Formula, Symmetry, Case, Method, Calculated energy gap [eV], experiment
Mg4ZnO5, R-3m, -, HSE06, 5.30, -
D022 NbPd3, I4/mmm, under +1.8% shear between [110] and [001], HSE06, 0.00, -
ZnPbP2, I-42d, in the ZnSnP2 lattice, HSE06, 0.81, -
La3LuO6, P3m1, +3.6% axial strain in the [0001] direction, r²SCAN, 4.19, -
ZrTi2AgN, P4/mmm, +2% axial strain in the [110] direction, PBEsol, 0.00, -
CsZnTlF4, I4mm, +3% uniaxial strain along [001], HSE06, 5.35, -
zinc-blende AlAs, -, (110) plane strained biaxially by +1.5%, HISS, 2.28, "unstrained AlAs (cubic, F-43m): band gap = 2.16 eV (indirect)"
BaCuZnAl, R3m, -, HSE03, 0.00, -
InAl3As4, Cm, -, optB88-vdW, 1.00, -
BeZn2CdSeTe3, Pm, at 8 GPa, HSE06, 2.02, -
Tl3AsSe3, R3m, -, HSE06, 1.43, band gap = 1.3 eV
CdSbO2F, P21/m, (100) plane strained biaxially by +0.5%, HSE06+D3(BJ), 3.18, -
RuCd2, P4/mmm, in the RuIn2 lattice, HSE06, 0.00, -
Ca3Cd2As4, C2/m, in the Ca3Cd2P4 lattice, PBEsol, 0.00, -
ZrPdPt7, Fmm2, -, r²SCAN, 0.00, -
LiScPtSi, F-43m, (001) plane strained biaxially by +1%, DSH, 1.31, -
TaCoGe, P4/nmm, -, AM05, 0.00, -
BN, F-43m, -, B3LYP, 6.54, "band gap = 6.4 eV (zincblende, 300 K, indirect)"
CsLuS2, R-3m, -, r2SCAN50, 5.48, -
BaRh2GeAs, I4mm, (001) plane strained biaxially by -1.5%, HSE06, 0.00, -
Mn2FeAl, P4/mmm, -, LDA, 0.00, -
ZnIn2S2Se2, P1, -, SCAN+rVV10, 1.64, -
CsRbAuF6, Cm, (010) plane strained biaxially by +3%, r²SCAN, 0.00, -
Ti2Au2C, R-3m, -, HSE12s+SOC, 0.00, -